Computed values

Bi₈Ge₇TcTe₂₀ [P1, no. 1]
functional: r2SCAN+rVV10
net spin moment: 0.00 μB/atom